{"compound": "monoclinic HfO₂", "system": "S_O, on the O site with 3 Hf neighbours at a mean 2.08 Å, net spin 0 μB at charge +2 and 1 μB at charge +1", "method": "HSE06", "remark": "it has rearranged away from the named sites; one charge is never the lowest (negative U); such energies were too low in their lab check", "photon energy of vertical emission on electron capture at charge +2, if radiative [eV]": 0.93, "vertical photoionization energy for electron emission from charge state +1 [eV]": 5.56}